Simulation summary

With HSE06 hybrid DFT, we obtain for the Li_Zn-N_O complex in GaInO4Zn (P2/m) (Ga and Zn arranged in rows, defect charge +1, total spin 1/2, O position surrounded by 2 Ga and 2 Zn at an average distance of 2.03 Å, approximate point group C1) (remark: this charge is never the stable one) an integrated spin density summed over all Ga sites of 0.01 electrons, an integrated spin density summed over all In sites of 0.00 electrons, an integrated spin density summed over all Li sites of 0.00 electrons, an integrated spin density summed over all N sites of 0.52 electrons, an integrated spin density summed over all O sites of 0.43 electrons and an integrated spin density summed over all Zn sites of 0.04 electrons.
With DD-PBE0 on HSE06 geometries, we obtain for W_i in GaN (charge state +3, total spin 1/2, point group approx. Cs) an integrated spin density summed over all Ga sites of 0.04 electrons, an integrated spin density summed over all N sites of 0.14 electrons and an integrated spin density summed over all W sites of 0.83 electrons.